Calculated properties

- In-Ga-Zn oxide (amorphous, 4:2:3 metal atomic ratio), Zn atom (bonded to 4 O; 3.03 Å from the defect) at an O vacancy holding one H (charge +1; as H on metal; the missing O was bonded to 1 In, 1 Ga and 1 Zn; nearest metals Ga at 1.9 Å, Zn at 2.3 Å, In at 2.6 Å, Zn at 3.0 Å and In at 3.5 Å): DFT-r2SCAN (remark: such values missed their lab check; a learned potential made the glass) quadrupole coupling C_Q of ⁶⁷Zn 51.4 MHz, field-gradient asymmetry η 0.35
- amorphous AlOF, ligand transfer F* + Sn(acac)2 → acac* + SnF(acac), which hands acac to a top Al atom (originally bonded to 4 F and 2 O), 1.39 nm² cell: rev-vdW-DF2//r²SCAN+rVV10 (remark: r2SCAN+rVV10 missed its lab check on barriers; a lower path may exist; one site of one small amorphous model; the product has a lower form; the saddle covers only part of the step; the saddle may be that of another motion; the starting site has a lower form) overall barrier (largest rise from any state to a later one, desorption included) 2.80 eV